First-principles data

Within MS1, a beryllium atom occupying a nickel lattice site (BeNi) in L12 FeNi3 (1 in 24) is found to have an electronic DOS in a window of about ±0.4 eV centered on the Fermi energy of 0.625 states/eV per atom, a spin polarization near E_F of -57.42 % and a maximum local spin moment of 3.074 μB.

Within LAK, ScZr3N4 (space group Pm-3m) is found to have an electronic DOS in a window of about ±0.4 eV centered on the Fermi energy of 0.299 states/eV per atom.

A gold atom occupying a molybdenum lattice site (AuMo) in beta-molybdenum monoboride (12.5% Au) was studied in r2SCAN+SOC, where its electronic DOS in a window of about ±0.4 eV centered on the Fermi energy equals 0.408 states/eV per atom.

A neutral native bismuth interstitial (Bi_i) in zirconium bismuth antimonide (Zr6BiSb) (space group Pm-3) (32-atom cell) was studied in DFT-LDA, where its electronic DOS in a window of about ±0.4 eV centered on the Fermi energy equals 1.079 states/eV per atom.